First-principles data

Crystal  Space group  System  Theory  Remark  Result  experiment
Ga2SiSe  I-42d  -  GGA-PBEsol  -  mean atomic volume 23.0 Å^3/atom  -
manganese ditelluride  P-3m1, trigonal  -  rVV10  -  computed bandgap energy 0.00 eV  -
(100)-oriented FeIr2 surface  C2/m, monoclinic  film thickness 18.6 Å  HSE  not the ground state  computed bandgap energy 0.00 eV  -
Cu3Pd3In2SnSb  Pm, monoclinic  -  OFR2  -  D(E) averaged from about 0.4 eV below to about 0.4 eV above EF 0.312 states/eV per atom  -
(110)-oriented GaAlNAs surface  Pmn2_1, orthorhombic  film thickness 12.6 Å  OFR2  -  computed smallest valence-to-conduction band gap at the same k-point 0.359 eV  -
Ti4N  Cmmm  F substituting for N, 1 in 6  r²SCAN+D3(BJ)-ATM  -  energy of substitution 0.21 eV  -
(11-20)-oriented BaSrCu2Si2 surface  P-3m1, trigonal  film thickness 8.2 Å  SG4  -  D(E) averaged from about 0.2 eV below to about 0.2 eV above EF 0.843 states/eV per atom  -
PdTa2Te6  C2/m, monoclinic  2D sheet, number of layers: 2  optPBE-vdW  -  E_vac − EF 4.89 eV  -
RbLaSiC4N8  I-4, tetragonal  neutral vacant N site (3-fold site), supercell size: 30 atoms, reference: pure elements  GGA-PBEsol  -  formation enthalpy 3.13 eV  -
Ti3In  Pm-3m  (111) surface, 11.9 Å film  HSE03  -  E_vac − EF 4.33 eV  -
Zr4MoGe3  I4/mcm, tetragonal  -  LDA  doubtful: it includes the strain energy of another functional's geometry  formation enthalpy -0.77 eV per atom  -
(11-20)-oriented cesium nickel tribromide surface  P6_3/mmc, hexagonal  film thickness 7.4 Å  HISS  -  conduction band minimum below the vacuum level 2.84 eV  -
Y2O3  -  (001) film, about 13 Å thick  HSE  -  conduction band minimum below the vacuum level 1.27 eV  -
B5P2AsSb2  Imm2  (010) surface, 3.4 Å film  GGA-PBEsol  -  E_surf 0.92 J m⁻²  -
HfSn2GeO8  Cm  neutral O vacancy (site 1 of 8), 36-atom cell  HSE  -  computed largest Eg near the Fermi energy 3.575 eV; computed HOMO-LUMO energy gap ΔEHL 3.575 eV  -
LaY3Au2  P4/mmm, tetragonal  -  SOGGA  -  D(E) averaged from about 0.4 eV below to about 0.4 eV above EF 1.006 states/eV per atom  -
Sr4Ag4TeS3Br4  I4mm, tetragonal  -  HSE  -  ρ_calc 5.272 g/cm^3; avg. NN distance rNN 2.875 angstrom; a-axis length 6.700 angstrom; lattice constant c 18.60 angstrom; Te–neighbour distance averaged over the 4 closest atoms 2.924 angstrom; S–neighbour distance averaged over the 4 closest atoms 2.701 angstrom  -
CoNi2  -  (001) thin film, t_film ≈ 12 Å, surface ∥ parent {111}_cubic, outermost Ni → Fe  HSE  -  E_vac − EF 4.41 eV  -
(010)-oriented Sr2AlGeAs surface  P2_1/m, monoclinic  film thickness 12.8 Å  HISS  -  ionization potential (IP) 3.54 eV  -
(110)-oriented LaSc2Al3 surface  P4/mmm, tetragonal  film thickness 9.8 Å  GGA-PBEsol  -  E_surf 1.16 J m⁻²  -
Hf2Zr4TiN7  Cm  neutral Zr vacancy (site 4 of 4), 42-atom cell, from the pure elements  GGA-PBEsol  -  formation enthalpy 3.22 eV  -
Ga4As3Sb  I-42m, tetragonal  Pb-for-Ga substitution, 1 out of 20  GGA-PBEsol  -  energy of substitution 1.54 eV  -
MgHgS2  Pmc21  (010) surface, 14.0 Å film  r²SCAN  -  ionization potential (IP) 6.48 eV  -
Ta3Te2  I4/mmm, tetragonal  -  r²SCAN+D3(BJ)  -  a-axis length 3.475 angstrom; lattice constant c 18.41 angstrom; ρ_calc 11.92 g/cm^3; avg. NN distance rNN 2.878 angstrom; Te–neighbour distance averaged over the 5 closest atoms 2.916 angstrom  -
kyanite (Al2SiO5)  -  Cu-for-Si substitution (site 2 of 2), 1 out of 8  HSE  -  energy of substitution 10.98 eV  -
Cr3Pd  Pm-3n, cubic  -  GGA-PBEsol  -  D(E) averaged from about 0.4 eV below to about 0.4 eV above EF 1.332 states/eV per atom; Voigt–Reuss–Hill shear modulus 71.17 GPa; Young's modulus E in the Hill approximation 195.7 GPa; second-order elastic constant C11 437.9 GPa; second-order elastic constant C12 171.7 GPa; second-order elastic constant C44 45.52 GPa  -
rutile germanium oxide  P4_2/mnm, tetragonal  -  evGW0@r²SCAN  -  computed largest Eg near the Fermi energy 4.550 eV; computed HOMO-LUMO energy gap ΔEHL 4.550 eV  band gap 4.68 eV (rutile)
V3Rh2  I4/mmm, tetragonal  -  r²SCAN  -  formation enthalpy -0.30 eV per atom  -
Ge2As2Te5  P-3m1  -  HSE  -  computed largest Eg near the Fermi energy 0.500 eV; computed HOMO-LUMO energy gap ΔEHL 0.500 eV  -
ScV2B6  P6/mmm, hexagonal  -  HSEsol  -  computed bandgap energy 0.00 eV  -
Ni2AlO4  I4_1/amd, tetragonal  Co-for-Al substitution, 1 out of 4  r²SCAN  -  D(E) averaged from about 0.4 eV below to about 0.4 eV above EF 0.417 states/eV per atom; spin polarization ratio near the Fermi energy 88.65 %; total magnetic moment per cell 14 μ_B; largest on-site spin moment 2.243 μ_B  -
In3Ga2P4As  I-4m2  Zn substituting for In (next to 2 As and 2 P), 1 in 9  r²SCAN  -  energy of substitution 0.61 eV  -